Computed values

Within r2SCAN+U+rVV10 shifted to the HSE06 gap, Fe2TlRbCl8 (C2/m, no. 12) is found to have a direct-transition absorption onset at α = 1 × 10⁴ cm⁻¹ of 3.41 eV, a theoretical absorption edge offset above Eg of 0.08 eV, a direct-transition absorption onset at α = 10 × 10⁴ cm⁻¹ of 3.55 eV, a 589 nm absorption coefficient due to k-conserving transitions of 0.00 per μm and a photovoltaic efficiency limit of a 0.5 μm film from direct optical transitions of 1.6 %.
PbLi2RbF5 (P4/mmm, no. 123) was studied in r2SCAN shifted to the HSE06 gap with spin–orbit coupling, where its direct-transition absorption onset at α = 1 × 10⁴ cm⁻¹ equals 5.67 eV, its theoretical absorption edge offset above Eg equals 0.01 eV, its direct-transition absorption onset at α = 10 × 10⁴ cm⁻¹ equals 5.69 eV, its 589 nm absorption coefficient due to k-conserving transitions equals 0.00 per μm and its photovoltaic efficiency limit of a 0.5 μm film from direct optical transitions equals 0.0 %.
C18H30CdN4O6S2 (P-1, no. 2) was studied in r2SCAN+rVV10 shifted to the HSE06 gap, where its direct-transition absorption onset at α = 1 × 10⁴ cm⁻¹ equals 3.95 eV, its theoretical absorption edge offset above Eg equals 0.04 eV, its direct-transition absorption onset at α = 10 × 10⁴ cm⁻¹ equals 4.38 eV, its 589 nm absorption coefficient due to k-conserving transitions equals 0.00 per μm and its photovoltaic efficiency limit of a 0.5 μm film from direct optical transitions equals 0.0 %.
CuS2O7 (P-1, no. 2) was studied in r2SCAN shifted to the HSE06 gap, where its direct-transition absorption onset at α = 1 × 10⁴ cm⁻¹ equals 4.26 eV, its theoretical absorption edge offset above Eg equals 0.01 eV, its direct-transition absorption onset at α = 10 × 10⁴ cm⁻¹ equals 4.90 eV, its 589 nm absorption coefficient due to k-conserving transitions equals 0.00 per μm and its photovoltaic efficiency limit of a 0.5 μm film from direct optical transitions equals 0.0 %.
VTaMg2O6 (R3, no. 146) was studied in r2SCAN+U shifted to the HSE06 gap, where its direct-transition absorption onset at α = 1 × 10⁴ cm⁻¹ equals 3.22 eV, its theoretical absorption edge offset above Eg equals 0.08 eV, its direct-transition absorption onset at α = 10 × 10⁴ cm⁻¹ equals 4.73 eV, its 589 nm absorption coefficient due to k-conserving transitions equals 0.00 per μm and its photovoltaic efficiency limit of a 0.5 μm film from direct optical transitions equals 1.3 %.
Within r2SCAN shifted to the HSE06 gap, Gd2TiO5 (P21/c) is found to have a direct-transition absorption onset at α = 1 × 10⁴ cm⁻¹ of 5.71 eV, a theoretical absorption edge offset above Eg of 0.19 eV, a direct-transition absorption onset at α = 10 × 10⁴ cm⁻¹ of 6.04 eV, a 589 nm absorption coefficient due to k-conserving transitions of 0.00 per μm and a photovoltaic efficiency limit of a 0.5 μm film from direct optical transitions of 0.0 %.
Within r2SCAN shifted to the HSE06 gap with spin–orbit coupling, HgBiKBr6 (P312, no. 149) is found to have a direct-transition absorption onset at α = 1 × 10⁴ cm⁻¹ of 3.34 eV, a theoretical absorption edge offset above Eg of 0.15 eV, a direct-transition absorption onset at α = 10 × 10⁴ cm⁻¹ of 3.51 eV, a 589 nm absorption coefficient due to k-conserving transitions of 0.00 per μm and a photovoltaic efficiency limit of a 0.5 μm film from direct optical transitions of 1.9 %.
Within r2SCAN shifted to the HSE06 gap, Y2O2Se (P6_3/mmc, no. 194) is found to have a direct-transition absorption onset at α = 1 × 10⁴ cm⁻¹ of 3.76 eV, a theoretical absorption edge offset above Eg of 0.67 eV, a direct-transition absorption onset at α = 10 × 10⁴ cm⁻¹ of 4.75 eV, a 589 nm absorption coefficient due to k-conserving transitions of 0.00 per μm and a photovoltaic efficiency limit of a 0.5 μm film from direct optical transitions of 0.6 %.